1. SiH$_4$ adsorbed on the clean Cu(110) surface, coverage 0.93 per nm², intact: RPBE (remark: at best metastable, as a reacted form is lower in r2SCAN+rVV10) minimum Si-Cu distance between adsorbate Si and surface Cu 2.41 Å